Formula; Space group; Case; Method; Result
K2Hf2S5; C2/m; -; HSE06 hybrid DFT; theoretical least direct gap 2.03 eV
RbSb₂Se₄; P-1, no. 2; (10-1) facet; r²SCAN+rVV10; surface energy 0.24 J/m2
monoclinic perovskite bismuth scandium oxide; -; -; strained cells' stresses (r²SCAN+rVV10); longitudinal modulus, as AMSET was given it 189 GPa
TlCu₂Se₃; Cc, no. 9; -; HSE06 hybrid DFT; net moment 0.00 μB/atom
NaHf₃N₄; P6₃/mmc, no. 194; -; r2SCAN meta-GGA; "shear modulus 99 GPa; Young's modulus 247 GPa"
Mn₂Ga₃; P-3m1, no. 164; -; r2SCAN meta-GGA; energy of formation -0.15 eV/atom
YScSiO₅; C2/c, no. 15; (11-1) facet; r2SCAN meta-GGA; surface energy 1.22 J/m2
Rb2AgRhCl6; P-3m1; -; r²SCAN+rVV10; "density 3.70 g/cm³; energy above competing phases 21 meV/atom; cohesive energy 3.31 eV/atom"
In₅Te₆; R-3m, no. 166; -; r²SCAN+rVV10; "shear modulus 15 GPa; Young's modulus 40 GPa"
rhombohedral Bi2Se3; R-3m; -; r²SCAN+D4; lattice thermal conductivity in r2SCAN with dispersion forces at 300 K in the best direction 2.6 W/(m K)
Ti₅NbC₃; C2/m, no. 12; -; r²SCAN+rVV10; energy of formation -0.72 eV/atom
Mn₂FeGe₃; Cmmm, no. 65; -; r2SCAN meta-GGA; "density 7.14 g/cm³; energy above competing phases 54 meV/atom; cohesive energy 3.87 eV/atom; states at Fermi level 0.38 per eV per atom"
molybdenum oxide trifluoride; Cmcm, no. 63; (100) facet; r2SCAN meta-GGA; ionization energy 6.99 eV
La3InO6; Cmc21; -; r2SCAN meta-GGA; "density 6.33 g/cm³; energy above competing phases 29 meV/atom; cohesive energy 6.33 eV/atom"
potassium auride oxide; Pm-3m, no. 221; -; Boltzmann equation in r²SCAN; mean width of the phonons, as a share of their frequency, at 300 K by the Boltzmann equation in r2SCAN 24.19 %
FeZn₃; Pm-3m, no. 221; -; r2SCAN meta-GGA; net moment 0.56 μB/atom